DFT results

## Cu2ZnSiSe4 (space group P1)
DFT (r2SCAN) results
cell volume per atom: 21.2 A^3/atom

## Cu2Ba4HgZnO8 (space group I4/mmm)
DFT (r2SCAN) results
cell volume per atom: 17.9 A^3/atom